Simulation summary

Ge–Ge bond rupture on H₂O attack in aqueous medium (germanium represented by the cluster GeH<sub>2</sub>(GeH<sub>3</sub>)–GeH<sub>3</sub>) (direct pathway with no adduct intermediate, in pure water, 6 extra water molecules treated explicitly) was studied in ωB97M-V/SMD//B3LYP-D4 (remark: this method missed its lab check; in ωB97M-V/SMD it lies below a neighboring minimum, so is no barrier from that side), where its Gibbs energy of the second transition state relative to the separated reactants (H transfer, 25 °C) equals 153.2 kJ/mol.
SiHI2 adsorbed on Si-terminated IrSi(011) (axes b < a < c) precovered with 5.1 F per nm² (1.57 nm² cell) was studied in rev-vdW-DF2, where its net Bader charge on the adsorbate equals 0.96 e, its work function change on adsorption equals -0.79 eV and its highest harmonic wavenumber of the adsorbate equals 2155 cm-1.
An O atom (bonded to 1 In and 2 Ga; 2.86 Å from the defect) at interstitial H (charge -1; as a hydroxyl; nearest metals In at 2.6 Å, In at 2.6 Å, Ga at 2.7 Å, Ga at 2.8 Å and Ga at 3.0 Å) in amorphous phase of In-Ga-Zn-O with 1:2:1 cation stoichiometry was studied in r²SCAN (remark: such values missed their lab check; a learned potential made the glass; metals trap two of the electrons, and in HSE06 such forms are almost never as stable as charge +1; includes a lasting rearrangement of the glass), where its quadrupole coupling C_Q of ¹⁷O equals 4.48 MHz and its field-gradient asymmetry η equals 0.43.
Within HSE06, the polar Pca2₁ phase of Hf<sub>0.5</sub>Zr<sub>0.5</sub>O<sub>2</sub> with 6.25 cat.% Ba and 6.25 cat.% W (unstressed, one Hf<sub>14</sub>Zr<sub>14</sub>Ba<sub>2</sub>W<sub>2</sub>O<sub>64</sub> special quasi-random structure, single-domain, long axis labelled 1, positive 3 along the polarization relative to the fluorite parent phase) (remark: not checked against measurements) is found to have an elastic constant C44 of 69 GPa, an elastic constant C55 of 43 GPa and an elastic constant C66 of 76 GPa.
HBr adsorbed on GaN(10-10), with one F on each top Ga and one H on each top N (coverage 1.01 per nm², intact) was studied in r²SCAN+rVV10, where its net Bader charge on the adsorbate equals 0.05 e and its vacuum level shift on adsorption equals -0.12 eV.
Within HSE06, F on O's site next to interstitial H in HfZrO4 in Pc (on the O site with 1 Hf + 2 Zr neighbours at a mean 2.11 Å, net spin 1 μB at charge +1 and 0 μB at charge 0, in a metastable form at charge +1) (remark: one charge is never the lowest (negative U); such barriers missed their lab check, and real ones can be far lower) is found to have a classical capture barrier from the configuration-coordinate curves (electron capture at charge +1) of 0.60 eV and a Marcus capture barrier (electron capture at charge +1) of 0.56 eV.
one Cr atom on free-standing single-layer trigonal-prismatic (1H) MoS<sub>2</sub> with one top-face S vacancy, at 4% biaxial tensile strain was studied in r²SCAN+rVV10 (remark: this method missed its lab check), where its binding energy (at its deepest site, against the free atom, positive if bound) equals 3.21 eV, its energy relative to bulk Cr (at its deepest site) equals 0.53 eV and its energy relative to an adatom on the pristine sheet (at its deepest site) equals -1.35 eV.
Within a collision-limit estimate on r²SCAN-D4//PBE0-D3(BJ), the gas-phase reaction Hf(NMe2)(OMe)3 → Hf(OMe)3 + NMe2 (remark: not checked against measurements) is found to have a log10 of an upper bound on the high-pressure rate constant in s⁻¹ (200 °C) of -18.9, a log10 of an upper bound on the high-pressure rate constant in s⁻¹ (300 °C) of -12.2 and a log10 of an upper bound on the high-pressure rate constant in s⁻¹ (400 °C) of -7.5.
A missing O atom (v<sub>O</sub>) in wurtzite beryllium oxide in P6<sub>3</sub>mc (total magnetic moment 1 μB for q = -1 and 0 μB for q = -2) was studied in r²SCAN (remark: one charge is never the lowest (negative U); such energies were too low in their lab check), where its vertical photoionization energy (electron release from charge -2) equals 2.86 eV and its vertical emission energy if radiative (hole capture at charge -2) equals 5.70 eV.
Within r²SCAN with half a core hole, an O atom (neighbours Zn at 1.93 Å (which has 4 O), Zn at 1.96 Å (4 O), In at 2.22 Å (6 O), In at 2.32 Å (5 O)) in amorphous In-Zn oxide (In:Zn = 1:2) (defect-free, quenched sample 1, 1 eV broadening, energy scale calibrated to ZnO's measured peak) (remark: not checked against measurements; a learned potential made the glass) is found to have a peak cross-section of the O K-edge absorption (1st of 4 peaks) of 1.03 Mb, a peak cross-section of the O K-edge absorption (2nd of 4 peaks) of 0.96 Mb, a peak cross-section of the O K-edge absorption (3rd of 4 peaks) of 0.82 Mb and a peak cross-section of the O K-edge absorption (4th of 4 peaks) of 0.48 Mb.
Within PBEsol ΔSCF on r²SCAN+rVV10 geometries, a surface Si atom (bonded to 3 Si, and to O of the adsorbate; 0.2 Å above the adsorbate-free surface's top heavy atom) beside reacted RuO4 (split into HO3Ru (with H from the slab, on Si) and O (on Si)) on H-terminated Si(110) (one H per top-layer Si atom) (coverage 0.80 × 10¹⁴ cm⁻²) (remark: its lab check passed, but had no case like this; other products may be lower) is found to have a core-level Si 2p3/2 binding energy (from the vacuum level of the adsorbate-free surface, calibrated to one measured line) of 104.68 eV and a core-level Si 2p3/2 binding-energy shift (relative to the substrate's own line) of 0.65 eV.
The Cu interstitial (Cu<sub>i</sub>) in α-germanium selenide was studied in r²SCAN+rVV10 with HSE06 band edges (remark: a lower state may be missing; unreliable, as a larger cell changes the relaxation energy greatly), where its relaxation energy (hole capture at charge -1) equals 0.34 eV.
scandium trialuminide in Pm-3m (L1_2 structure, at 4 GPa hydrostatic pressure, uniaxial tension along [111], other stresses relaxed, stress and strain measured from the pressurized state) was studied in r²SCAN, where its volume change (at 1% tensile strain) equals 0.7 %, its volume change (at 2.5% tensile strain) equals 1.7 %, its volume change (at 5% tensile strain) equals 3.5 %, its volume change (at 7.5% tensile strain) equals 5.4 %, its volume change (at 10% tensile strain) equals 7.4 % and its volume change (at 12.5% tensile strain) equals 9.6 %.
An In atom (bonded to 5 O and 1 H; to 5 O without the defect; 1.93 Å from the defect) at an O vacancy holding one H (charge +1; as H on metal; the missing O was bonded to 1 In and 2 Ga; nearest metals Ga at 1.8 Å, In at 1.9 Å, Ga at 2.8 Å, Ga at 3.3 Å and Ga at 3.4 Å) in amorphous In-Ga-Zn oxide (In:Ga:Zn = 2:3:1) was studied in LAK on r²SCAN geometries (remark: such values missed their lab check, which had only other elements; a learned potential made the glass), where its quadrupole coupling C_Q of ¹¹⁵In equals 139 MHz.
Within PBEsol (partly with r²SCAN force constants) + T-matrix and Boltzmann transport, Ir at the Ga position (Ir<sub>Ga</sub>) in monoclinic gallium oxide (octahedral Ga position, charge q = 0, defect density 1e20 cm⁻³, isotropic average) (remark: the same calculation in r2SCAN missed its lab check) is found to have a lattice thermal conductivity at 300 K (free paths limited by boundaries to 20 nm) of 5.45 W/(m K), a lattice thermal conductivity at 300 K (free paths limited by boundaries to 100 nm) of 8.65 W/(m K) and a lattice thermal conductivity at 300 K (free paths limited by boundaries to 1000 nm) of 12.8 W/(m K).
A Zn atom (bonded to 3 O; 2.99 Å from the defect) at an O vacancy with one H 2.8 Å away (charge -1; as H on metal; the missing O was bonded to 1 Ga and 2 Zn; the metals nearest to the vacant site are Zn at 1.5 Å, Ga at 1.6 Å, Zn at 1.9 Å, Zn at 3.2 Å and Zn at 3.5 Å) in Ga-Zn-O in the amorphous phase (Ga:Zn at. ratio 1:5) was studied in r²SCAN (remark: such values missed their lab check; a learned potential made the glass; metals trap two of the electrons, and in HSE06 such forms are almost never as stable as charge +1), where its quadrupole coupling C_Q of ⁶⁷Zn equals 57.0 MHz and its field-gradient asymmetry η equals 0.22.
The band of the bend of OH bonded to two Hf (the 2nd highest in wavenumber of 4 such; 2 modes per cell) at the reacting site before the step O-H* + (O)2HfCl2* → (O)3HfCl* + HCl (earlier: HfCl4 binds at O-H and loses Cl as HCl, then the grafted group loses Cl as HCl to another O-H; one surface proton had also moved) on hydroxylated monoclinic HfO2(001), with 7.6 bridging OH per nm² (1.1 nm² cell) was studied in r²SCAN+rVV10 (remark: not checked against measurements), where its infrared intensity (per cell, field normal to the surface) equals 52 km/mol.
Within r²SCAN, an interstitial Ir atom in a-SiOₓ (x = 1.75) (net charge 0, mean of per-cell minimum-energy sites) (remark: this method missed its lab check; the glass is a bond-switching model) is found to have a distance from Ir to its nearest atom of 2.17 Å.
A missing O atom (v<sub>O</sub>) in rutile titanium dioxide in P4<sub>2</sub>/mnm (total magnetic moment 0 μB for q = +2 and 1 μB for q = +1) was studied in HSE06 (remark: depends on the cell's size; the host also self-traps holes; such values missed their lab check), where its emission width at 0 K (hole capture at charge +1) equals 0.52 eV.
SiH<sub>4</sub> on silicon-terminated CoSi<sub>2</sub>(111) with a pre-existing N,N′-diisopropylacetamidinate (iPr-amd) coverage of 1.3 per nm² (1.49 nm² cell, iPr-amd: N,N'-diisopropylacetamidinate) was studied in r²SCAN+rVV10//rev-vdW-DF2 (remark: the same calculation in rev-vdW-DF2 missed its lab check on clean surfaces), where its adsorption energy (negative if bound) equals -0.24 eV.
Within r²SCAN molecular dynamics, the Si primary knock-on atom (PKA) in disilicon dinitride oxide (sinoite-type, a > b > c, 3 N + 1 O coordinated site, 200 atoms, T = 0 K, PKA direction [-1 -0.34 0.94], 36° off the closest bond, passing 0.9 Å from the N atom 3.8 Å ahead) (remark: this method missed its lab check in oxides; from the kinematics of one head-on collision with a free atom) is found to have a minimum Xe ion energy to give the threshold recoil (for any lasting damage) of 53.6 eV and a minimum electron energy to give the threshold recoil (for any lasting damage) of 306 keV.
Ca at the Al position neighboring the H interstitial (Ca<sub>Al</sub>–H<sub>i</sub>) in corundum (alumina) (charge +1, spin 1/2, about C1 symmetry, nucleus: O with 4 Al at 1.87 to 2.24 Å and 1 O at 2.10 Å, with the most spin) was studied in r²SCAN on HSE06 geometries (remark: in a test radical the isotropic part was over 25% off the all-electron value), where its isotropic ¹⁷O hyperfine coupling a equals -85.9 MHz and its axial ¹⁷O hyperfine coupling b (A∥ = a + 2b) equals -82.8 MHz.
Within r²SCAN ΔSCF on HSE06 geometries, a Si atom (bonded to 3 O at 1.62 to 1.66 Å and 1 Si at 2.51 Å; 1.2 Å from the defect's centre; 2.5 Å into the amorphous SiO2 from the Si/SiO2 interface at the channel's upper face) at an O vacancy (charge 0; 2.2 Å into the amorphous SiO2 from the Si/SiO2 interface at the channel's upper face) in a stack of ZrO2/SiO2 on Si(001) (remark: atoms' shifts narrowly missed their lab check; one small model of the interface; the frozen core made Si's shifts 12% too large in test molecules) is found to have a core-level Si 2p binding-energy shift (relative to the same atom without the defect) of -0.75 eV.
Within transition-state theory with Eckart tunneling on r²SCAN-D4//ωB97X-D3(BJ) (ωB97X-V for some structures), the gas-phase ligand exchange Ni(acac)2 + HCOOH → Ni(HCOO)(acac) + acacH (Hacac: acetylacetone (enol), acac: acetylacetonate) (remark: the same calculation in ωB97M-V missed its lab check on rates; a ground state's spin is unsure; overstated, as the saddle lies below the reactants; another path may be far faster) is found to have a log10 of the rate constant in cm³ molecule⁻¹ s⁻¹ (100 °C, high-pressure limit) of -15.0, a log10 of the rate constant in cm³ molecule⁻¹ s⁻¹ (200 °C, high-pressure limit) of -15.0, a log10 of the rate constant in cm³ molecule⁻¹ s⁻¹ (300 °C, high-pressure limit) of -15.0 and a log10 of the rate constant in cm³ molecule⁻¹ s⁻¹ (400 °C, high-pressure limit) of -14.9.